DFT results

a mean-field microkinetic model on rev-vdW-DF2 (worse than guessing on published processes) gives thermal ALD, film: NbSi2, starting surface: NbSi2(10-12), Si-terminated, pulse sequence: NbCl5, SiHCl3, H2 (doses: 10 Pa for 2 s then 100 Pa for 10 s then 100 Pa for 10 s, with 5 s purges) (remark: this model missed its lab check; some by-products' volatility is assumed; saturation is unsure, as dense layers rebuild the surface; etching; that may be false, as this functional puts deposition too far uphill) a net Nb growth per cycle (200 °C) of -1.9 atoms/nm² and a net Si growth per cycle (200 °C) of -3.8 atoms/nm².